First-principles data

Task: estimate the HSE06 result for an Al atom (bonded to 4 O at 1.73 to 1.80 Å; 3.3 Å from the defect's centre; 2.2 Å into the amorphous Al2O3 from the interface) at an O vacancy (charge 0; 1.2 Å into the amorphous Al2O3 from the interface) in a stack of a-Al2O3/a-InGa3Zn2O8 stack (remark: one small model of the interface; includes a wider rearrangement of the stack; atoms move off their sites).
Answer: ground-state IAO charge of Al 1.32 e

Task: estimate the HSE06 result for an Al atom (bonded to 4 O at 1.72 to 1.85 Å; 2.2 Å from the defect's centre; 2.2 Å into the amorphous Al2O3 from the interface) at an O vacancy (charge +2; 2.1 Å into the amorphous Al2O3 from the interface) in a stack of amorphous Al2O3 on amorphous In3GaZn2O8 (remark: one small model of the interface; includes a wider rearrangement of the stack; atoms move off their sites).
Answer: ground-state IAO charge of Al 1.37 e

Q: What does HSE06 give for an Al atom (bonded to 4 O at 1.73 to 1.82 Å; 4.1 Å from the defect's centre; 4.6 Å into the amorphous Al2O3 from the interface at the Ga face (0001) of GaN) at interstitial H (charge -1; 3.3 Å into the amorphous Al2O3 from the interface at the Ga face (0001) of GaN) in a stack of Al2O3/GaN(0001) interface (remark: one small model of the interface; the glass has partly ordered; includes a wider rearrangement of the stack)?
A: The ground-state IAO charge of Al is 1.36 e.

Task: estimate the HSE06 on HSE06+D3(BJ) geometries result for an Al atom (bonded to 3 O at 1.71 to 1.86 Å and 1 S at 2.23 Å; bonded to the added S; 2.1 Å into the amorphous Al2O3 from the interface) at S on O's site (charge 0; 1.0 Å into the amorphous Al2O3 from the interface) in a stack of amorphous Al2O3/monolayer MoS2 stack (remark: one small model of the interface).
Answer: ground-state IAO charge of Al 1.20 e